compound  symmetry  theory  result
monoclinic Hg₂ZnTe₃  Cc  GGA-PBEsol  shear modulus (Hill average) 16.62 GPa; Young's modulus (Hill average) 44.33 GPa; Poisson's ratio (Hill average) 0.334; longitudinal speed of sound in a polycrystal 3.015 km/s; transverse speed of sound in a polycrystal 1.506 km/s; elastic Debye temperature 158.3 K
Pt2Co3Cu3  C222  EAM (force field)  shear modulus (Hill average) 54.91 GPa; Young's modulus (Hill average) 149.3 GPa; highest zone-centre vibration of the computed cell 277.6 cm⁻¹; Poisson's ratio (Hill average) 0.359; longitudinal speed of sound in a polycrystal 4.345 km/s; transverse speed of sound in a polycrystal 2.036 km/s